Simulation summary

HfTa₁₁C₆ (No. 157) | HSE06, intrinsic part, bands filled at 300 K (remark: two meshes differ by 20) | unconventional spin Hall conductivity (HSE06, spin polarisation along the spin flow): 39 ħ/e S/cm